First-principles data

crystal & symmetry & case & theory & remark & vacuum work function [eV] \\
\hline
(100)-oriented ZrNi$_2$In$_5$ surface & I4/mmm, no. 139 & t$_{film}$ = 6.5 Å & HSE06 hybrid DFT & - & 4.25 \\
Pt2SnBi & - & (001) film, about 15 Å thick ({10-10} on the underlying hexagonal axes), with Sb for the outermost Bi & optB88-vdW & - & 4.79 \\
(100)-oriented Sr$_2$CaZn$_9$ surface & C2/m, no. 12 & t$_{film}$ = 4.5 Å & DFT (PBEsol) & - & 3.05 \\
(11-20)-oriented Mg$_4$Pt$_2$GaSi surface & P-6m2, no. 187 & t$_{film}$ = 6.5 Å & DFT (PBEsol) & - & 4.11 \\
(10-10)-oriented HfNi$_3$Zn$_2$ surface & P-3m1, no. 164 & t$_{film}$ = 10.8 Å & HSE06 hybrid DFT & - & 3.77 \\
(100)-oriented tetragonal Cu$_{2}$CeSi$_{2}$ surface & I4/mmm & 4.0 Å thick layer & r2SCAN+D4 & - & 3.85 \\
(100)-oriented Pt$_4$Ni$_3$Ga surface & I4/mmm, no. 139 & t$_{film}$ = 3.8 Å & HSE12s & doubtful: the cells may be in different spin or electronic states, so their differences needn't come from the stated change & 4.89 \\
HfZrS$_2$Te$_2$ & - & Bi replacing Te (next to 2 Hf and 1 Zr) in a sheet, 8.33% Bi-doped & optB88-vdW & - & 5.16 \\
LaY$_2$Sc$_2$ & - & (101) surface slab, ~12 Å thick, indexed on the ordered crystal's axes, outermost Sc replaced by Hf & HSE06 hybrid DFT & - & 3.00 \\
(100)-oriented TiNi$_3$ surface & I4/mmm, no. 139 & t$_{film}$ = 3.5 Å & TM & - & 4.33 \\
(010)-oriented PtNi$_3$ surface & C2/m, no. 12 & t$_{film}$ = 3.9 Å & PBEsol+SOC & - & 4.84 \\
(010)-oriented PdZn$_5$ surface & Cmmm, no. 65 & t$_{film}$ = 5.8 Å & DFT (PBEsol) & - & 4.44 \\